Re dissolved in niobium nitride in P-6m2 (rich limits set by the pure elements or spontaneous vacancies, ignoring other compounds) was studied in r²SCAN (remark: this method missed its lab check), where its Q (V_Nb mechanism, equilibrium, Nb-rich, from the most stable site) equals 6.69 eV and its activation energy for Nb-vacancy-mediated diffusion at equilibrium under N-rich conditions, referenced to the most stable site equals 4.04 eV.